The neutral point defect V_Sb in Ga4SbAs3 (space group P3m1, #156) (32-atom host supercell) was studied in r2SCAN+rVV10 (remark: doubtful), where its net spin moment of the cell equals 0.425 μB and its largest spin moment on one atom equals 0.050 μB.
The point defect Se_I in KI (space group Immm, #71) ((110)-oriented, in-plane biaxial strain of -2.25%, 1 of 16 sites doped) was studied in GGA-PBEsol, where its net spin moment of the cell equals 1 μB.
A neutral Ga vacancy in In3GaTe2Se2 (space group P3m1) (32-atom cell) was studied in r2SCAN+D3(BJ) (remark: doubtful), where its net spin moment of the cell equals 1 μB.
The point defect B_Be in BeTeO4 (space group I-4, #82) (substituted fraction x = 1/5) was studied in HSE (remark: doubtful), where its net spin moment of the cell equals 0.246 μB and its largest spin moment on one atom equals 0.010 μB.
A neutral Nb-on-La antisite in Ba2LaNbO6 (space group C2/m) (40-atom cell) was studied in AM05 (remark: doubtful: the moment doesn't fit the electron count, so bands are partly filled on this k-mesh), where its net spin moment of the cell equals 0.883 μB and its largest spin moment on one atom equals 0.396 μB.
A neutral Li interstitial in Ba3AlAs3 (space group Cmce) (28-atom cell) was studied in GGA-PBE (remark: doubtful), where its net spin moment of the cell equals 0.433 μB and its largest spin moment on one atom equals 0.005 μB.
The neutral point defect Hf_i in Hf3S5Se (space group P3m1, #156) (36-atom host supercell) was studied in PBE+D3(BJ) (remark: doubtful), where its net spin moment of the cell equals 0.426 μB and its largest spin moment on one atom equals 0.038 μB.
Within GGA-PBE, the point defect Sc_Hf in monoclinic HfO2 (substituted fraction x = 1/8) (remark: doubtful) is found to have a net spin moment of the cell of 0.186 μB and a largest spin moment on one atom of 0.037 μB.
Within r2SCAN+rVV10, the point defect Br_S in O3-type NaCrS2 (space group R-3m, #166) (substituted fraction x = 1/14) is found to have a net spin moment of the cell of 22 μB and a largest spin moment on one atom of 2.995 μB.
Within GGA-PBE, the point defect Ga_Ge (6-fold site) in ZrGe3Si2N8 (space group Imm2, #44) (substituted fraction x = 1/6) (remark: doubtful: the moment doesn't fit the electron count, so bands are partly filled on this k-mesh) is found to have a net spin moment of the cell of 0.839 μB and a largest spin moment on one atom of 0.119 μB.
Within r2SCAN+rVV10, the point defect Mn_Ru in RuGeS (space group Pmn2_1, #31) (12.5% Mn doping) is found to have a net spin moment of the cell of 3 μB and a largest spin moment on one atom of 3.124 μB.
The point defect Br_S in S (space group P3_121, #152) ((0001)-oriented, in-plane biaxial strain of +1.5%, 1 of 24 sites doped) was studied in LDA, where its net spin moment of the cell equals 0.999 μB and its largest spin moment on one atom equals 0.238 μB.
Br substituting for S (site 2 of 4) in WMoSe2S2 (space group P3m1) (1 in 12) was studied in r²SCAN (remark: doubtful), where its net spin moment of the cell equals 0.386 μB and its largest spin moment on one atom equals 0.076 μB.
A neutral Mo-on-Ni antisite in Sr2NiMoO6 (space group I4/m) (40-atom cell) was studied in r²SCAN, where its net spin moment of the cell equals 8 μB and its largest spin moment on one atom equals 1.699 μB.
A neutral Cd vacancy (site 1 of 3) in Cd5ZnO6 (space group P-3m1) (36-atom cell) was studied in GGA-PBE (remark: doubtful: the moment doesn't fit the electron count, so bands are partly filled on this k-mesh), where its net spin moment of the cell equals 1.665 μB and its largest spin moment on one atom equals 0.171 μB.
Mn substituting for Y in YF3 (space group Pm-3m) (1 in 8) was studied in GGA-PBE, where its net spin moment of the cell equals 4 μB and its largest spin moment on one atom equals 3.917 μB.